| Formula | Symmetry | Method | Remark | Longitudinal wave speed cL in a polycrystal [km/s] | Transverse sound velocity vt of the polycrystalline aggregate [km/s] | Debye temperature derived from elastic moduli [K] |
|---|---|---|---|---|---|---|
| AgAl4CuSi2Sr2 | C2, no. 5 | DFT-PBEsol | doubtful: it relaxed to a cell whose proportions differ from the given one's by over 8% | 5.678 | 3.405 | 416.3 |
| GeMg2Sb4Si | I-4, no. 82 | AM05 | - | 4.015 | 2.106 | 223.7 |
| Hf4BN | Cmmm | DFT-PBEsol | - | 4.779 | 2.601 | 341.2 |
| CaBiAsO6 | P312 | DFT-PBEsol | - | 5.326 | 2.889 | 407.0 |
| F6NiTa | Fm-3m, no. 225 | PET-OMat-S (machine-learned potential) | doubtful: the cell is unstable against strain in DFT | 3.468 | 1.136 | 147.3 |
| La2MgZn | Fm-3m, no. 225 | MACE-MPA-0 (machine-learned potential) | - | 3.547 | 1.975 | 213.5 |
| Au3NbTa | Cmcm, no. 63 | DFT-PBEsol | - | 4.059 | 1.898 | 247.3 |
| AgCaInZn | F-43m, no. 216 | PET-OMAD-S (machine-learned potential) | - | 3.510 | 1.753 | 215.0 |
| Al2Ga2InP5 | Imm2, no. 44 | DFT-PBEsol | - | 6.244 | 3.525 | 421.8 |
| AlCoIrNb | F-43m, no. 216 | PET-OMat-S (machine-learned potential) | - | 5.381 | 2.640 | 361.0 |
| Al2InP2Sb | Imm2, no. 44 | DFT-r2SCAN | - | 5.555 | 3.132 | 356.3 |
| BeCd2S4Se2Zn3 | P1, no. 1 | DFT-PBEsol | - | 4.760 | 2.434 | 295.3 |
| CuGaIrPd | F-43m, no. 216 | PET-MAD-S 1.6 (machine-learned potential) | - | 4.683 | 2.203 | 311.0 |
| B2FeNi3 | Fmm2, no. 42 | DFT-PBEsol | not the ground state | 7.172 | 3.757 | 612.2 |
| AgLi4Y | F-43m, no. 216 | DFT-HSE06 | - | 3.299 | 1.283 | 162.5 |
| NbNiTa | Ima2, no. 46 | DFT-HSE06 | - | 5.231 | 2.571 | 345.2 |
| PdPt7Zr | Fmm2, no. 42 | DFT-PBEsol | - | 4.515 | 2.222 | 298.8 |
| SrBaAgBi | F-43m | DFT-PBEsol | - | 2.936 | 1.665 | 171.6 |
| Sn2TiZr5 | I4/mmm, no. 139 | DFT-HSE06 | - | 4.933 | 2.632 | 314.8 |
| GeMo2Si7W2 | I4mm, no. 107 | DFT-PBEsol | - | 7.476 | 4.736 | 651.2 |
| TiV3Rh2Pt2 | Fmmm | DFT-PBEsol | - | 5.813 | 3.110 | 431.6 |
| AgAuScY | F-43m, no. 216 | PET-OMAD-S (machine-learned potential) | - | 3.702 | 1.656 | 202.2 |
| Ta8AlGaGe2 | P422 | DFT-PBEsol | - | 5.100 | 2.917 | 378.7 |
| MoNi2V5 | P-4m2, no. 115 | DFT-r2SCAN | - | 6.879 | 3.680 | 523.1 |